DFT results

Calculations on Na6Zn(SO4)4·2H2O (space group P-1) with DFT-r2SCAN yield a m_h at 19° to the (100) plane normal of 7.2 m_0, a hole effective mass at 10° from the c axis of 11 m_0 and a hole effective mass along a direction 27° from [1−10] of 18 m_0.
Calculations on Cs2CeAc2S6 (space group C2/m, monoclinic) with r2SCAN+rVV10 yield a hole effective mass along [010] of 1.7 m_0, an effective mass of holes at 13° to the a-axis of 1.7 m_0 and a hole mass 13° off the ab-plane normal of 6.8 m_0.
Calculations on RbLi2P (space group Pmmn) with DFT-r2SCAN yield a hole effective mass along the a axis of 0.30 m_0, a hole effective mass along [010] of 0.95 m_0 and a hole mass parallel to the c-axis of 32 m_0.
Calculations on RbNaPtS2 (space group Cmc2_1, orthorhombic) with DFT-r2SCAN yield a hole effective mass along the a axis of 0.52 m_0, a hole mass parallel to the c-axis of 3.2 m_0 and a hole effective mass along [010] of 18 m_0.
With r2SCAN+rVV10, we obtain for Rb2DyErSe4 (space group P2/m, monoclinic) a hole effective mass along the a axis of 0.50 m_0, a hole effective mass along [010] of 0.50 m_0 and an out-of-plane hole effective mass (⊥ ab) of 3.5 m_0.
With DFT-r2SCAN, we obtain for KIrAsO6 (space group P312, trigonal) a hole effective mass m_h* in the (001) plane of 5.3 m_0.
With r2SCAN+rVV10, we obtain for KLaS4 (space group P4/nbm) a hole effective mass m_h* in the (001) plane of 0.45 m_0 and a hole mass parallel to the c-axis of 32 m_0.
With r2SCAN+U, we obtain for beta-CoB4O7 a hole effective mass along [010] of 8.3 m_0, a hole mass parallel to the c-axis of 20 m_0 and a hole effective mass along the a axis of 36 m_0.